compound; space group; functional; result
La4Sb2N2Se; C2/m; r²SCAN+rVV10; "mean Bader charge (La) 1.74 e; mean Bader charge (Sb) -1.14 e; mean Bader charge (N) -1.67 e; mean Bader charge (Se) -1.35 e"
NaBeScTe3; Cmcm; r²SCAN+rVV10; "mean Bader charge (Na) 0.87 e; mean Bader charge (Be) 1.53 e; mean Bader charge (Sc) 1.70 e; mean Bader charge (Te) -1.37 e"
NaHgAsO4; Cmcm; DFT (r2SCAN); "mean Bader charge (Na) 0.90 e; mean Bader charge (Hg) 1.09 e; mean Bader charge (As) 2.79 e; mean Bader charge (O) -1.19 e"
CaBr2·2H2O; C2/m; r²SCAN+rVV10; "mean Bader charge (Ca) 1.61 e; mean Bader charge (O) -1.26 e; mean Bader charge (H) 0.61 e; mean Bader charge (Br) -0.76 e"
half-Heusler LuNiBi; -; DFT (r2SCAN); "mean Bader charge (Lu) 1.57 e; mean Bader charge (Ni) -0.84 e; mean Bader charge (Bi) -0.73 e"
CsHgBr2; I-42m; r²SCAN+rVV10; "mean Bader charge (Cs) 0.84 e; mean Bader charge (Hg) 0.38 e; mean Bader charge (Br) -0.61 e"
LaRhAgSn2; P4/nmm; DFT (r2SCAN); "mean Bader charge (La) 1.58 e; mean Bader charge (Rh) -1.16 e; mean Bader charge (Ag) -0.44 e; mean Bader charge (Sn) 0.01 e"
SmCrTeO6; P-31c; r²SCAN+U; "mean Bader charge (Sm) 2.35 e; mean Bader charge (Cr) 1.89 e; mean Bader charge (Te) 3.43 e; mean Bader charge (O) -1.28 e"
La3Rh2PdSn3; P-62m; DFT (r2SCAN); "mean Bader charge (La) 1.41 e; mean Bader charge (Rh) -1.26 e; mean Bader charge (Pd) -0.97 e; mean Bader charge (Sn) -0.25 e"
Rh2IrTe6; C2/m; DFT (r2SCAN); "mean Bader charge (Rh) -0.20 e; mean Bader charge (Ir) -0.39 e; mean Bader charge (Te) 0.13 e"
LaRh5; Imma; DFT (r2SCAN); "mean Bader charge (La) 1.62 e; mean Bader charge (Rh) -0.32 e"
CdZn(SCN)4; I-4; DFT (r2SCAN); "mean Bader charge (Cd) 0.97 e; mean Bader charge (Zn) 1.40 e; mean Bader charge (C) 0.62 e; mean Bader charge (N) -1.42 e; mean Bader charge (S) 0.20 e"
NdCu2Ge2; I4/mmm; DFT (r2SCAN); "mean Bader charge (Nd) 1.54 e; mean Bader charge (Cu) -0.16 e; mean Bader charge (Ge) -0.61 e"
orthorhombic LaP5O14; -; DFT (r2SCAN); "mean Bader charge (La) 2.43 e; mean Bader charge (P) 3.88 e; mean Bader charge (O) -1.56 e"
BaPbHgCl6; P-31c; r²SCAN+rVV10; "mean Bader charge (Ba) 1.64 e; mean Bader charge (Pb) 1.34 e; mean Bader charge (Hg) 0.98 e; mean Bader charge (Cl) -0.66 e"
BaPdGa; C2/m; DFT (r2SCAN); "mean Bader charge (Ba) 1.23 e; mean Bader charge (Pd) -0.93 e; mean Bader charge (Ga) -0.30 e"
Cu2VO4(OH); P212121; r²SCAN+U; "mean Bader charge (Cu) 1.30 e; mean Bader charge (V) 2.29 e; mean Bader charge (O) -1.10 e; mean Bader charge (H) 0.63 e"
Ca5Ge2As2; Cmce; r²SCAN+rVV10; "mean Bader charge (Ca) 1.38 e; mean Bader charge (Ge) -1.44 e; mean Bader charge (As) -2.02 e"
TiNb3V; P21/m; DFT (r2SCAN); "mean Bader charge (Ti) 0.84 e; mean Bader charge (Nb) -0.28 e; mean Bader charge (V) 0.00 e"
RbK2AgO2; Pnnm; DFT (r2SCAN); "mean Bader charge (Rb) 0.80 e; mean Bader charge (K) 0.79 e; mean Bader charge (Ag) 0.21 e; mean Bader charge (O) -1.29 e"
K2CuBr3; Pnma; r²SCAN+rVV10; "mean Bader charge (K) 0.84 e; mean Bader charge (Cu) 0.49 e; mean Bader charge (Br) -0.72 e"
Sr2Au3In; Fmmm; DFT (r2SCAN); "mean Bader charge (Sr) 1.43 e; mean Bader charge (Au) -0.95 e; mean Bader charge (In) -0.03 e"
HfPd7Au4; P-1; DFT (r2SCAN); "mean Bader charge (Hf) 1.92 e; mean Bader charge (Pd) -0.16 e; mean Bader charge (Au) -0.19 e"
Y5Ni2Ge; I4/mcm; DFT (r2SCAN); "mean Bader charge (Y) 1.32 e; mean Bader charge (Ni) -2.04 e; mean Bader charge (Ge) -2.41 e"